Simulation summary

crystal & symmetry & method & average volume per atom [A^3/atom] \\
\hline
CdSe$_2$ & Pbca & r2SCANh & 25.1 \\
LiTiAs & P6$_3$/mmc & r2SCAN & 15.7 \\
Y$_4$AgSi$_3$As$_2$ & R$\bar{3}$m & r2SCAN & 21.9 \\
Ir$_2$HfIn & Fm$\bar{3}$m & PBEsol & 16.8 \\
Li3Sb2(PO4)3 & P21/c & r2SCAN & 13.1 \\
garnet-type Na$_3$Ga$_3$Te$_2$O$_{12}$ & - & r2SCAN & 11.8 \\
Tb$_6$PtBr$_{10}$ & P$\bar{1}$ & r2SCAN+rVV10 & 31.2 \\
Ti$_4$C$_3$N & C2/m & r2SCAN & 10.0 \\